Simulation summary

When GaTaAs in C2 is calculated with MACE-MPA-0 (machine-learned potential), the V/N is 16.0 Å3/atom. When the (110) surface plane of NaCl-type AgI (10.6 Å thick film) is calculated with DFT-LDA, the E_vac − E_CBM is 4.62 eV. When the (010) surface plane of Al₃YN₄ in Cm (8.2 Å thick film) is calculated with DFT (PBE), the E_vac − E_CBM is 2.41 eV. When the (010) surface plane of NbTa₃C₄ in C2/m (6.3 Å thick film) is calculated with r2SCAN meta-GGA, the density of states within about 0.2 eV of the Fermi energy is 0.372 states/eV per atom.